| formula | symmetry | system | theory | distance from Ca to its nearest atom (in the bulk, charge -1) [Å] | Löwdin charge of Ca (in the bulk, charge -1) [e] |
|---|---|---|---|---|---|
| GaN | P63mc | Ca on Ga's site at the threading edge (a-type) dislocation, Burgers vector 1/3⟨11-20⟩, line along [0001], glide plane (1-100), core structure: 5/7 ring, one defect per 10.4 Å of line | r2SCAN | 2.22 | 1.83 |